DFT results

InGaZnO4 (amorphous), Ga atom (neighbours O at 1.79, 1.87 and 1.87 Å; nearest metal Zn at 2.76 Å; 1.72 Å from the defect) with the most spin in its sphere at an O vacancy (charge +1; the missing O was bonded to 2 Ga and 1 Zn; nearest metals Ga at 1.7 Å, Zn at 1.9 Å, In at 2.8 Å, Ga at 2.8 Å and In at 3.4 Å); LAK on r2SCAN geometries (remark: a learned potential made the glass; this form is never the stable one in HSE06); s-orbital spin population in the atom's PAW sphere 0.079 electrons; p-electron spin moment of the atom within its PAW sphere 0.110 electrons; local d spin magnetization in the PAW sphere 0.010 electrons
diamond (carbon), Va_C–Va_C complex, charge +1, spin 1/2, about Cs symmetry, nucleus: C with 4 C at 1.54 to 1.57 Å, 2.44 Å from the atom with the most spin, mean of 2 alike; r2SCAN on HSE06 geometries (remark: may be spin-contaminated; in a test radical the isotropic part was over 25% off the all-electron value); A_iso(¹³C) 21.5 MHz; dipolar ¹³C hyperfine coupling constant T (A∥ = a_iso + 2T) 2.80 MHz
HfO2 (Pca2₁) doped with Ce at 3.12% of the cation sublattice, stress-free, one quasi-random Hf31CeO64 cell, single domain, axis 1 the long one and 3 along the polarization as counted from fluorite; LDA (remark: not checked against measurements); piezoelectric strain coefficient d33 -2.8 pm/V; piezoelectric strain coefficient d31 -1.3 pm/V; piezoelectric strain coefficient d32 -1.8 pm/V; piezoelectric strain coefficient d15 -1.4 pm/V; piezoelectric strain coefficient d24 7.5 pm/V; substrate-clamped piezoelectric response d33,f along c -3.85 pm/V
cleavage of the Si-N bond in Si(NHSiH3)(OH)2-NHSiH3 (a Si3N4 model cluster) by aqueous F⁻, 3 further explicit waters, etchant at 1 mol/L, associative path; r2SCAN-D4/SMD//B3LYP-D4 (remark: this method missed its lab check; in ωB97M-V/SMD it lies below a neighboring minimum, so is no barrier from that side); G(TS2) − G(separated reactants) for H transfer at 25 °C 42.7 kJ/mol